Simulation summary

rev-vdW-DF2 predicts that Nb2S4Se2W in P3m1 (+4.5% biaxial strain in the (0001) plane, other dimensions held) has an electronic density of states near the Fermi level (within about 0.2 eV) of 0.732 states/eV per atom, a strain energy per atom of 52.26 meV per atom and a half-trace of the in-plane stress tensor (compression negative) of 8.582 GPa. PBEsol gives Hf2Sn in P63/mmc an electronic density of states near the Fermi level (within about 0.2 eV) of 0.474 states/eV per atom, a G_H of 58.37 GPa, an E_Hill of 151.1 GPa, a single-crystal elastic constant C11 of 213.1 GPa, a single-crystal elastic constant C12 of 104.9 GPa and a single-crystal elastic constant C13 of 53.20 GPa. HSEsol predicts that Pt4NiHg in P4/mmm has an electronic density of states near the Fermi level (within about 0.2 eV) of 0.392 states/eV per atom and a largest local spin magnetic moment μ_spin of 1.265 μB. PBEsol gives Co7Sn in Fm-3m an electronic density of states near the Fermi level (within about 0.2 eV) of 1.343 states/eV per atom, an electron spin polarization in an energy window around E_F of -70.70 % and a largest local spin magnetic moment μ_spin of 1.797 μB. r2SCAN predicts that InZrSc5Sn in Amm2 has an electronic density of states near the Fermi level (within about 0.2 eV) of 1.509 states/eV per atom. TM gives C2Hf3NbSi2 in P3m1 (+4.5% uniaxial strain along [1-100], other dimensions held) an electronic density of states near the Fermi level (within about 0.2 eV) of 0.448 states/eV per atom. PBEsol predicts that Ag3Cu3Sn2 in Pmmm has an electronic density of states near the Fermi level (within about 0.2 eV) of 0.287 states/eV per atom, a G_H of 27.76 GPa, an E_Hill of 76.90 GPa, a ν_H of 0.385, an isotropic aggregate V_P of 3.909 km s⁻¹ and a S-wave velocity of the polycrystalline material of 1.691 km s⁻¹. rev-vdW-DF2 predicts that Ag3AuBa2Ge4 in P-4m2 has an electronic density of states near the Fermi level (within about 0.2 eV) of 0.503 states/eV per atom. r2SCAN+D3(BJ) predicts that Sn3S4Te2 in P3m1 (-1% biaxial strain in the (0001) plane) has an electronic density of states near the Fermi level (within about 0.2 eV) of 0.240 states/eV per atom, a strain energy per atom of 1.843 meV per atom and a half-trace of the in-plane stress tensor (compression negative) of -1.147 GPa. HSE06 predicts that AlGa2N2Sb in Imm2 has an electronic density of states near the Fermi level (within about 0.2 eV) of 0.122 states/eV per atom. N12 gives AlPd4Zn3 in I4/mmm an electronic density of states near the Fermi level (within about 0.2 eV) of 0.350 states/eV per atom. SOGGA gives BaP2Ti in P4/nmm an electronic density of states near the Fermi level (within about 0.2 eV) of 0.117 states/eV per atom. r2SCAN gives Al4Fe2IrRh in P4/mmm (on the lattice of Ti4Fe2IrRh) an electronic density of states near the Fermi level (within about 0.2 eV) of 0.581 states/eV per atom, an electron spin polarization in an energy window around E_F of -64.09 % and a largest local spin magnetic moment μ_spin of 1.265 μB. r2SCAN gives Co6MoTi in P-6m2 (at 4 GPa) an electronic density of states near the Fermi level (within about 0.2 eV) of 0.782 states/eV per atom. rMS-RPBEl predicts that MoS2Se2Ta in R3m has an electronic density of states near the Fermi level (within about 0.2 eV) of 0.425 states/eV per atom. LDA (VWN) predicts that Ta2Nb5 in I4/mmm has an electronic density of states near the Fermi level (within about 0.2 eV) of 1.493 states/eV per atom. revTPSS predicts that HfLa3N2 in I4/mmm has an electronic density of states near the Fermi level (within about 0.2 eV) of 0.894 states/eV per atom. PBEsol predicts that Ag3In4 in R-3m (remark: doubtful: the k-mesh, or the interpolation on it, may be too coarse) has an electronic density of states near the Fermi level (within about 0.2 eV) of 0.354 states/eV per atom. r2SCAN gives Au2Ni5Sb in I4/mmm an electronic density of states near the Fermi level (within about 0.2 eV) of 0.705 states/eV per atom, a G_H of 50.94 GPa, an E_Hill of 139.9 GPa, a single-crystal elastic constant C11 of 257.6 GPa, a single-crystal elastic constant C12 of 123.1 GPa and a single-crystal elastic constant C13 of 173.8 GPa. PBEsol gives AgSc2 in I4/mmm (on the lattice of Sc2Zn) an electronic density of states near the Fermi level (within about 0.2 eV) of 1.882 states/eV per atom and an average Fermi velocity of 1.930 10⁵ m/s. r2SCAN gives KCaSn2O6 in Cmmm an electronic density of states near the Fermi level (within about 0.2 eV) of 0.634 states/eV per atom. r2SCAN predicts that B3N4Sb in Cm has an electronic density of states near the Fermi level (within about 0.2 eV) of 0.143 states/eV per atom. BLYP predicts that Pd2Sn3 in P63/mmc (-4.5% biaxial strain in the (10-10) plane) has an electronic density of states near the Fermi level (within about 0.2 eV) of 0.328 states/eV per atom. HSE06 predicts that Be2Hf in P6/mmm (+0.75% uniaxial strain along [11-20]) has an electronic density of states near the Fermi level (within about 0.2 eV) of 0.385 states/eV per atom, an average Fermi velocity of 7.024 10⁵ m/s, a strain energy per atom of 0.598 meV per atom and a σ (uniaxial, tension positive) of 1.855 GPa.